MoNO$_{5}$ (No. 15), at 4 GPa / HSE06 / magnetic moment per atom: 0.1 Bohr magnetons per atom
TiSc$_{2}$As$_{3}$ (No. 164) / rSCAN / density of states N(E) averaged over approximately E$_{F}$ ± 0.2 eV: 0.404 states/eV per atom
C10Br8N2 (P21/c) / r2SCAN+D3(BJ) / shortest N–neighbor distance in the first coordination shell: 1.174 Å / maximum distance from N to its first-shell neighbors: 1.174 Å
zirconium molybdate (ZrMo$_{2}$O$_{8}$) (No. 12), +1.6% uniaxial strain along [001] / r2SCAN / electron effective mass: 1.01 m0
Ce$_{2}$O$_{2}$Cl$_{5}$ (No. 65), -1.5% biaxial strain in the (010) plane / SevenNet-l3i5 (machine-learned potential) / elastic strain energy: 4.330 meV/atom / mean biaxial stress (tension positive): -1.565 GPa
Ga$_{3}$Al$_{5}$P$_{6}$Sb$_{2}$ (No. 8), on the lattice of Al5Ga3As6Sb2 / PBEsol / calculated energy gap: 0.2 eV
AlScY$_{2}$O$_{6}$ (No. 148) / TPSS / hole eff. mass (directional harmonic avg.): 0.973 m0
Ni$_{2}$ZrBaSb$_{2}$ (No. 160) / revTPSS / density of states N(E) averaged over approximately E$_{F}$ ± 0.2 eV: 0.356 states/eV per atom
TaNbAsBi (No. 8) / PBEsol / density of states N(E) averaged over approximately E$_{F}$ ± 0.2 eV: 0.265 states/eV per atom
V5Ru2Fe (I4/mmm), +1% uniaxial strain along [001] / MACE-MPA-0 (machine-learned potential) / V/N: 13 Å3/atom
beta-CdUO$_{4}$, +2.4% uniaxial strain along [001] / r2SCAN / calculated energy gap: 2.2 eV
Pd7Al (P-1) / r2SCAN+SOC / density of states N(E) averaged over approximately E$_{F}$ ± 0.2 eV: 1.135 states/eV per atom
Sn$_{4}$Ru (No. 152) / r2SCAN+rVV10 / density of states N(E) averaged over approximately E$_{F}$ ± 0.4 eV: 0.430 states/eV per atom
Al$_{7}$Co$_{2}$Nb$_{2}$Ta (No. 8), -1.5% uniaxial strain along [010] / LDA / density of states N(E) averaged over approximately E$_{F}$ ± 0.4 eV: 0.671 states/eV per atom
Nb4Mo (I4/m) / PET-OMat-S (machine-learned potential) / lowest Γ-point phonon frequency excluding acoustic modes (imaginary reported as negative): 151.2 1/cm
VPt3 (P63/mmc) / r2SCAN / spin polarization P close to the Fermi level: 49.45 % / Hill shear modulus: 84.56 GPa / isotropic Young's modulus in the Voigt–Reuss–Hill (VRH) scheme: 228.9 GPa / elastic tensor component C$_{11}$: 402.8 GPa / elastic tensor component C$_{12}$: 199.6 GPa / elastic tensor component C$_{13}$: 184.8 GPa
tetragonal Hg4SSeTe2 (I-4, No. 82) / MACE-MPA-0 (machine-learned potential) / Hill shear modulus: 13.19 GPa / isotropic Young's modulus in the Voigt–Reuss–Hill (VRH) scheme: 35.37 GPa / elastic tensor component C$_{11}$: 46.74 GPa / elastic tensor component C$_{12}$: 31.94 GPa / elastic tensor component C$_{13}$: 32.18 GPa / elastic tensor component C$_{33}$: 47.25 GPa
PbGaMg$_{4}$ (No. 166) / PBEsol / density of states N(E) averaged over approximately E$_{F}$ ± 0.4 eV: 0.357 states/eV per atom / energy per atom referenced to the P4/mmm atomic arrangement: -1.404 meV/atom
nitrogen (N) (No. 194), at 1.5 GPa / HSE06+D3 / strong-absorption onset (α = 10 μm⁻¹): 9.841 eV / R at 589 nm: 2.828 % / n(589 nm): 1.404 / Im(ñ) at 589 nm: 0.000 / n(193 nm): 1.490 / Im(ñ) at 193 nm: 0.000; vs experimental value: N2 (solid) at ambient pressure: refractive index 1.22 (at 488 nm, 60 K)
FeCo$_{3}$Mn$_{4}$ (No. 123) / MEAM (force field) / lowest Γ-point phonon frequency excluding acoustic modes (imaginary reported as negative): 98.66 1/cm
Ti$_{2}$ScSrBa$_{2}$O$_{9}$ (No. 164) / PBEsol / formation energy per atom: -3.1 eV per atom
Ni12AlAs3 (P4/mmm) / r2SCAN / a: 3.541 Å / unit-cell edge length c: 14.18 Å / density: 8.927 g/cm³ / mean nearest-neighbour (NN) spacing: 2.480 Å
Ga$_{3}$Co$_{8}$Fe$_{4}$Si (No. 221) / PET-OMat-S (machine-learned potential) / lowest Γ-point phonon frequency excluding acoustic modes (imaginary reported as negative): 124.5 1/cm
Ca2GaSe4 (P21/c) / HSE06 / calculated energy gap: 2.1 eV
SrMnCl4 (P2/m), spins up-up-down / WC / magnetic moment per atom: 0.3 Bohr magnetons per atom
zinc-blende CdSe (F-43m), +2.25% uniaxial strain along [111], other dimensions held / DD-RSH-CAM / calculated energy gap: 1.4 eV; vs experimental value: unstrained CdSe (sphalerite, F-43m): band gap 1.7 eV (300 K, direct)
CsErCdTe3 (Cmcm), +0.75% uniaxial strain along [001] / PBEsol / maximum distance from Cd to its first-shell neighbors: 2.834 Å / average lateral strain: -0.169 %
C$_{6}$Cl$_{4}$O$_{2}$ (No. 14) / GAM / calculated minimum direct band gap: 1.564 eV
MgY2 (I4/mmm), on the lattice of MgLa2 / HSE06 / density of states N(E) averaged over approximately E$_{F}$ ± 0.2 eV: 0.938 states/eV per atom / average Fermi velocity: 2.976 10⁵ m/s / Hill shear modulus: 24.55 GPa / isotropic Young's modulus in the Voigt–Reuss–Hill (VRH) scheme: 55.61 GPa / elastic tensor component C$_{11}$: 42.80 GPa / elastic tensor component C$_{12}$: 15.30 GPa
Hg2Sn2AsSb3 (C2) / r2SCAN / density: 6.726 g/cm³ / mean nearest-neighbour (NN) spacing: 2.722 Å / a: 14.26 Å / cell length b: 6.466 Å / unit-cell edge length c: 6.454 Å / β (conventional cell): 116.4 °
Ag$_{2}$CuSn$_{3}$ (No. 167) / HSE06 / bulk elastic modulus: 69 GPa
PdRuCo$_{2}$ (No. 11) / PBEsol / V/N: 12 Å3/atom